| Formula | Space group | System | Method | Longest distance from B to its first shell of neighbours [Å] | Mean transverse strain [%] |
|---|---|---|---|---|---|
| Cr2B3 | Cmcm | -0.5% uniaxial strain parallel to [010] | DFT-r2SCAN | 1.761 | 0.122 |